Calculated properties

| formula | space group | case | functional | remark | result |
|---|---|---|---|---|---|
| Zn5Se4Te | I-4m2 | -2% biaxial strain in the (100) plane | optB88-vdW | - | calculated minimum direct energy gap 0.857 eV |
| TiPdB | P-3m1 | - | HISS | - | electronic density of states near the Fermi level (within about 0.2 eV) 0.279 states/eV per atom |
| Rb4KH5 | R-3m | - | r2SCAN+D3(BJ) | - | direction-averaged optical dielectric constant 2.632; long-wavelength index of refraction (isotropic average) 1.622; extraordinary minus ordinary refractive index 0.001 |
| monoclinic V2CP2 | C2/m, #12 | - | r2SCAN+D3(BJ) | - | electronic density of states near the Fermi level (within about 0.4 eV) 0.398 states/eV per atom; largest normal-mode wavenumber at the simulation cell's Brillouin-zone center 683.6 cm^-1 |
| hexagonal V4AgCuC2 | P-6m2, #187 | - | SOGGA11 | - | V/N 12.7 Å3/atom |
| FeRuIr6 | Cmmm | - | MACE-MPA-0 (machine-learned potential) | not the ground state | bulk modulus 370 GPa |
| RbIrSe2 | P-3m1 | - | LDA | - | V/N 23.5 Å3/atom |
| rhombohedral NaLaTe2 | R-3m, #166 | - | r2SCAN+D4 | - | V/N 34.4 Å3/atom |
| CdZn3Se4 | P-43m | - | r²SCAN | - | formation energy -0.81 eV/atom |
| trigonal Lu3As2S | P-3m1, #164 | - | GGA-PBEsol | - | electrical resistivity at 300 K 18.6 micro-ohm cm |
| rhombohedral KLaTe2 | R-3m, #166 | - | GGA-PBEsol | without LO-TO splitting | top zone-centre optical mode 146 cm^-1 |
| rhombohedral InBiS2 | R3m, #160 | - | PET-OMAD-S (machine-learned potential) | - | Voigt–Reuss–Hill shear modulus 15.95 GPa; Hill-averaged Young's modulus 41.87 GPa; c11 56.90 GPa; c12 25.42 GPa; c13 27.19 GPa; c33 62.86 GPa |